{"formula": "Pd1 Sn4(001) slab", "sg": "Ccce, #68", "case": "13.1 Å film", "xc": "LDA", "remark": "doubtful", "density of states within about 0.2 eV of the Fermi level [states/eV per atom]": 0.503}
{"formula": "Bi3SbSeTe5", "sg": "Cm", "case": "(010) surface, 8.6 Å film", "xc": "HSE06", "theoretical band gap [eV]": 0.78}
{"formula": "Bi2 P2 S3", "sg": "C2/m, #12", "xc": "r2SCAN", "remark": "doubtful: the cells may differ in a second way, such as a distortion that only some of them made, so their differences needn't come from the stated change", "density of states within about 0.4 eV of the Fermi level [states/eV per atom]": 0.265}
{"formula": "La3Y3Ta2O14", "sg": "Pm", "xc": "PBE", "remark": "doubtful", "mean electron effective mass [electron masses]": 1.57}
{"formula": "orthorhombic TiNiSi(010) slab", "sg": "Pnma, #62", "case": "3.6 Å film", "xc": "PBEsol", "mean distance to the nearest neighbour [Å]": 2.328, "distance between the film's outermost nuclei [Å]": 2.187, "shortest distance between two atoms [Å]": 2.320}
{"formula": "Ge2 Pb1 Si1", "sg": "R3m, #160", "xc": "PBE", "density of states within about 0.2 eV of the Fermi level [states/eV per atom]": 0.135}
{"formula": "N4 Nb2 Ta1 Zr1(112̄0) slab", "sg": "P3m1, #156", "case": "7.5 Å film", "xc": "PBEsol", "mean distance to the nearest neighbour [Å]": 2.099, "distance between the film's outermost nuclei [Å]": 6.178, "shortest distance between two atoms [Å]": 1.985}
{"formula": "Ba2ZrTiO6", "sg": "P4/mmm", "xc": "PBEsol", "elastic constant C44 [GPa]": 101.1, "Poisson's ratio (Hill average)": 0.242, "longitudinal speed of sound in a polycrystal [km/s]": 7.075, "transverse speed of sound in a polycrystal [km/s]": 4.126, "elastic Debye temperature [K]": 571.4}